Calculated properties

hexagonal HfMn2O3 (P-62c)
functional: PET-OMat-S (machine-learned potential)
incompressibility: 123 GPa

triclinic Ag3Br2Cl2 (P-1)
functional: vdW-DF2
incompressibility: 24 GPa

monoclinic Sn2SiGe4C (Pm)
functional: PET-OMat-S (machine-learned potential)
incompressibility: 61 GPa

Zr6RuTe2 (P-62m)
functional: HSE06
incompressibility: 125 GPa

tetragonal LaNbMnGe2 (I-4m2)
functional: PBEsol
incompressibility: 97 GPa

cubic Zr4Rh4Sb3As (P-43m)
functional: HSE06
incompressibility: 157 GPa

tetragonal IrRhNi2Al4 (P4/mmm)
functional: PET-OMat-S (machine-learned potential)
incompressibility: 181 GPa

trigonal Pt3SeTe5 (P31m)
functional: PBEsol
incompressibility: 64 GPa

rhombohedral Co2Sb3 (R-3c)
functional: PET-OMat-S (machine-learned potential)
incompressibility: 96 GPa

tetragonal Zr5ScSn2 (I4/mmm)
functional: PBEsol
incompressibility: 104 GPa

Ti6CoCu5 (C2/m)
functional: MACE-MPA-0 (machine-learned potential)
remark: doubtful: it relaxed to a cell whose proportions differ from the given one's by over 8%
incompressibility: 117 GPa

Hf2MoSi2 (P4/mbm)
functional: r2SCAN
incompressibility: 183 GPa